DFT results

1. La2IrAg (space group R-3m), (11-20) surface, 12.6 Å film: optB88-vdW workfunction 2.8 eV